| formula | space group | system | theory | remark | result |
|---|---|---|---|---|---|
| β-gallium oxide | C2/m | N–N defect pair (N_O–N_O), charge +1, spin 1/2, on the O site with 3 Ga at a mean 1.87 Å and the O site with 3 Ga at a mean 1.87 Å, about C2h symmetry, nucleus: Ga with 6 O at 1.93 to 2.08 Å, 3.74 Å from the atom with the most spin, mean of 4 alike | r2SCAN on HSE06 geometries | this charge is never the stable one | nuclear quadrupole coupling constant (NQCC) of gallium-69 11.7 MHz; Voronoi atomic spin population ρ 0.000 electrons |
| reaction AlCl(NH2)2(g) → Al(NH2)2(g) + Cl(g) | - | - | ωB97M-V//ωB97X-D3(BJ) | not checked against measurements | BDE at 0 K 5.36 eV |